Calculated properties

| Formula | Symmetry | Method | Formation energy from the elements [eV/atom] |
|---|---|---|---|
| Th2ZrO6 | Fmm2, orthorhombic | hybrid DFT (HSE06) | -3.79 |